Simulation summary

| crystal | case | theory | remark | total activation energy for diffusion along [1̄01] [eV] | total activation energy for diffusion along [12̄1] [eV] | activation energy difference relative to bulk diffusion, along the easiest direction [eV] | activation enthalpy of s·δ·Dgb relative to volume diffusion, lowest-energy direction [eV] |
|---|---|---|---|---|---|---|---|
| N diffusion along the coincidence interface of Rh(111) with TiN(001) | surface cell ratio 16:11, misorientation 4.3°, ε1 = 2.4% and ε2 = -0.8% in TiN | DFT-r2SCAN | this method missed its lab check; an idealized interface | 1.21 | 1.21 | -0.03 | -1.21 |